Computed values

formula & symmetry & functional & remark & result \\
\hline
Mn2Fe2GaGe & P3m1 & r2SCAN meta-GGA & - & G 71 GPa; Young's modulus of elasticity 174 GPa \\
Fe11Ti4O20 & C2/c & r2SCAN+U & - & net spin moment 1.0 Bohr magnetons per atom \\
hexagonal Nb4Ge3 & #193 & r2SCAN meta-GGA & the magnetic order is undecided & highest magnetic moment on any atom 0.07 μ_B; spontaneous magnetization 0.01 T; abs(P(E_F)) 0.00 %; energetic preference for ferromagnetism over the lowest-lying alternative ordering 3 meV per magnetic atom \\
Au5Ge2As3 & P-1 & r2SCAN+rVV10 & - & mean atomic volume 20 Å3/atom \\